Simulation summary

Within r²SCAN+rVV10, the reaction O-H* + WF6 → O-WF5* + HF (first ligand exchange) on α-quartz SiO2(0001) with 9.7 geminal silanols per nm² (in-plane supercell area of 1.44 nm²) is found to have a change in the cell's outward dipole (after the step, with any gaseous product gone, from the surface before the step) of -0.20 e Å.
Within r²SCAN+rVV10, the etch step (*Ge)(*GeH)GeCl2 → the surface without it + GeCl2(g) (GeCl2 leaving; once the site has reacted with 1 HCl) on (110) surface of germanium with every outermost atom terminated by a single hydrogen atom (simulation cell of 1.36 nm²) is found to have a change in the cell's outward dipole (at the transition state, from the surface before the step) of -0.32 e Å and a change in the cell's outward dipole (after the step, with any gaseous product gone, from the surface before the step) of 0.31 e Å.
Within r²SCAN+rVV10, the reaction GeCl3* + H* → GeCl2* + HCl(g) (elimination from an adsorbed fragment; the group's Cl leaves with the other site's H) at two bonded surface atoms (Si-GeCl3 and Si-H) on Si(110) (rest of the surface covered with H) (in-plane supercell area of 1.25 nm²) (remark: the saddle may be that of another motion) is found to have a change in the cell's outward dipole (at the transition state, from the surface before the step) of 0.09 e Å, a Hirshfeld charge of the reacting Si atom (at the transition state) of -0.06 e, a Hirshfeld charge of the reacting H atom (at the transition state) of 0.02 e, a Hirshfeld charge of the reacting Ge atom (at the transition state) of 0.36 e and a Hirshfeld charge of the reacting Cl atom (at the transition state) of -0.17 e.
The etch step Cl2(g) → Cl (on 1 Ge) + Cl (on 1 O) (Cl2 breaking its Cl-Cl bond) on bare (110)-oriented rutile GeO2 surface (simulation cell of 1.07 nm²) was studied in r²SCAN+rVV10 (remark: sensitive to the slab's thickness), where its change in the cell's outward dipole (with the products adsorbed, from the surface before the step) equals 0.10 e Å.
Within r²SCAN+rVV10, the reaction SiH2(g) + CH3* → CH2(SiH3)* (insertion in a surface bond) at a surface Si atom on otherwise H-terminated 4H-SiC(11-20) (H adsorbed on a neighboring C atom, simulation cell of 1.07 nm²) is found to have a change in the cell's outward dipole (at the transition state, from the surface before the step) of -0.15 e Å and a change in the cell's outward dipole (with the products adsorbed, from the surface before the step) of -0.09 e Å.
The reaction O-H* + SiH2(NMe2)2 → O-SiH2(NMe2)* + HNMe2 (first ligand exchange) on hydroxylated α-Al2O3(0001), with 15.3 bridging OH per nm² (1.37 nm² cell) was studied in r²SCAN+rVV10, where its change in the cell's outward dipole (after the step, with any gaseous product gone, from the surface before the step) equals -0.02 e Å.
Within r²SCAN+rVV10, the etch step (*GeH)(*Si)2SiH + H2O2(g) → (*GeH)(*Si)SiH(OH) + *Si(OH) (H2O2 breaking the Si-Si back bond) on Si0.5Ge0.5(100)(2×1) with two H per dimer (one on each atom) (initial d(Si–H) = 1.49 Å, d(Si–Si) = 2.35 and 2.36 Å, d(Si–Ge) = 2.46 Å at the reacting Si, 2.36 Å bond cleaved, 1.22 nm² supercell) (remark: one random arrangement of the alloy) is found to have a change in the cell's outward dipole (after the step, with any gaseous product gone, from the surface before the step) of 0.19 e Å.